First-principles data

We ran ωB97M-V//ωB97X-D3(BJ) on the reactant complex of the gas-phase reaction WCl5 + SiH(NH2)3 → WHCl4 + SiCl(NH2)3 (doublet; second reactant: a molecular model of a hydride on nitride; surface modeled: silicon nitride) (remark: not checked against measurements; strong spin-orbit coupling is left out) and found that its enthalpy at 298 K with respect to the infinitely separated reactants is -119.0 kJ/mol.
When the reactant complex of the gas-phase reaction Al(CH3)3 + Si(NH2)4 → Al(CH3)2(NH2) + Si(CH3)(NH2)3 (singlet; second reactant: a molecular model of an amino group; surface modeled: silicon nitride) is calculated with ωB97M-V//ωB97X-D3(BJ) (remark: not checked against measurements), the enthalpy at 298 K with respect to the infinitely separated reactants is -104.3 kJ/mol.
When a reaction intermediate on the gas-phase addition pathway from MoO2Br2 and HCHO to Mo(HCOO)(OH)Br2 (singlet, whose only reacting bonds are the old H-C and the new C-O) is calculated with PW6B95-D3(BJ)//ωB97X-D3(BJ) (remark: not checked against measurements), the enthalpy at 298 K with respect to the infinitely separated reactants is 4.0 kJ/mol.
We ran PBE0-D3(BJ)//ωB97X-D3(BJ) on an intermediate of the gas-phase abstraction RhCl3 + CH3 → RhCl2 + CH3Cl (doublet, with both the old and the new bonds) (remark: not checked against measurements; a ground state's spin is unsure) and found that its enthalpy at 298 K with respect to the infinitely separated reactants is -194.7 kJ/mol.
We ran r2SCAN-D4//ωB97X-D3(BJ) on the pre-reaction complex of the gas-phase insertion MoOCl4 + SiF2 → MoO(SiClF2)Cl3 (spin singlet) (remark: not checked against measurements) and found that its enthalpy at 298 K with respect to the infinitely separated reactants is -33.1 kJ/mol.
When the pre-reactive complex for the protonolysis reaction Ga(CH3)3 + CH3OH → Ga(CH3O)(CH3)2 + CH4 in the gas phase (spin singlet) is calculated with PW6B95-D3(BJ)//ωB97X-D3(BJ) (remark: not checked against measurements), the enthalpy at 298 K with respect to the infinitely separated reactants is -44.4 kJ/mol.
We ran PW6B95-D3(BJ)//ωB97X-D3(BJ) on the entrance-channel complex of the gas-phase AlH(CH3)2 + Al(C2H5)3 → AlH(C2H5)(CH3) + Al(C2H5)2(CH3) exchange reaction (spin singlet) (remark: not checked against measurements) and found that its enthalpy at 298 K with respect to the infinitely separated reactants is -125.2 kJ/mol.
We ran PW6B95-D3(BJ)//ωB97X-D3(BJ) on an intermediate of the gas-phase ligand exchange HfF4 + Al(C2H5)3 → Hf(C2H5)F3 + Al(C2H5)2F (singlet, with both the old and the new bonds) (remark: not checked against measurements) and found that its enthalpy at 298 K with respect to the infinitely separated reactants is -112.0 kJ/mol.
We ran PW6B95-D3(BJ)//ωB97X-D3(BJ) on the reactant complex of the gas-phase reaction Hf(CH3O)(MeCp)2(CH3) + B(OH)(OSiH3)2 → Hf(OB(OSiH3)2)(CH3O)(MeCp)(CH3) + MeCpH (singlet; second reactant: a molecular model of boron's hydroxyl; surface modeled: silica; MeCpH: 1-methylcyclopentadiene) (remark: not checked against measurements) and found that its enthalpy at 298 K with respect to the infinitely separated reactants is -63.0 kJ/mol.
We ran ωB97M-V//ωB97X-D3(BJ) on the reactant complex of the gas-phase abstraction Ru(PhEt)(chd) + H → Ru(cyclo[C(CHCH3)CHCHCHCHCH])(chd) + H2 (doublet; PhEt: ethylbenzene, chd: 1,3-cyclohexadiene) (remark: not checked against measurements) and found that its enthalpy at 298 K with respect to the infinitely separated reactants is -71.4 kJ/mol.
When the product complex of the gas-phase reaction Si(CH3)3(OCH3) + Si(OH)3(Si(OH)3) → Si(CH3)3(Si(OH)3) + Si(OH)3(OCH3) (singlet; second reactant: a molecular model of an oxygen vacancy, which is an Si-Si bond; surface modeled: silica) is calculated with r2SCAN-D4//ωB97X-D3(BJ) (remark: not checked against measurements), the enthalpy at 298 K with respect to the infinitely separated reactants is -69.4 kJ/mol.
When an intermediate of the gas-phase ligand exchange NbCl5 + Al(CH3)3 → Nb(CH3)Cl4 + Al(CH3)2Cl (singlet, with both the old and the new bonds) is calculated with ωB97M-V//ωB97X-D3(BJ) (remark: not checked against measurements), the enthalpy at 298 K with respect to the infinitely separated reactants is -80.9 kJ/mol.